Computed values

GGA-PBEsol gives Ag2 Pd3 Pt1 [P2_1/m, #11] a Debye temperature ΘD from the average sound velocity of 286.2 K.

HSE gives Sr_In⁰ (14-fold site) in In5 Sr1 [P6/mmm, #191] (supercell size: 36 atoms, chemical potential limit: Sr-rich) (remark: doubtful: it includes the strain energy of another functional's geometry) a ΔEf of -1.37 eV.

MACE-MPA-0 (machine-learned potential) predicts that O3 V1 Zn1 [Pnma, #62] has a volume of 10.1 Å3/atom.

r2SCAN+rVV10 gives a 2D sheet of Ga1 In1 Se1 Te1 (remark: doubtful) an EA of 4.38 eV.